Computed values

1T-HfTe2, As-on-Te substitution, on 1 of 18 sublattice sites by HSE06+D3(BJ) -> DOS near E_F (about ±0.4 eV) 0.150 states/eV per atom
Nb2Pt9Au (space group P4/mmm), Ta-on-Nb substitution, on 1 of 8 sublattice sites by DFT (PBEsol) -> DOS near E_F (about ±0.4 eV) 0.509 states/eV per atom
Ba5Sr2Ca5 (space group C2/m), Sc substituting for Sr, 1 in 6 by HSE06 hybrid DFT -> DOS near E_F (about ±0.4 eV) 1.222 states/eV per atom
Y2GaSnGe (space group P21/m), Cd-on-Ga substitution, on 1 of 6 sublattice sites by r2SCAN meta-GGA -> DOS near E_F (about ±0.4 eV) 0.511 states/eV per atom